Computed values

We ran DFT-HSE06 on Ba$_{2}$CdAl$_{2}$O$_{6}$ (space group C2/m) and found that its theoretical smallest direct gap is 3.628 eV.
When SrZn$_{2}$Ga$_{3}$ (space group P6/mmm) is calculated with DFT (LDA), the DOS within ~0.2 eV of E$_{F}$ is 0.337 states/eV per atom.
When In$_{5}$C$_{3}$N (space group P6$_{3}$mc) is calculated with PET-MAD-S 1.6 (machine-learned potential), the volume per atom is 16.7 Å^3/atom.
When Mg$_{3}$Se$_{2}$Te (space group Imm2) is calculated with DFT-HSE06, the theoretical smallest direct gap is 2.989 eV, the direction-averaged hole mass m$_{h}$ (harmonic mean) is 0.706 m₀, the G$_{VRH}$ is 16.07 GPa, the E$_{Hill}$ is 43.02 GPa, the VRH Poisson's ratio is 0.339 and the longitudinal acoustic velocity (polycrystalline average) is 4.360 km s⁻¹.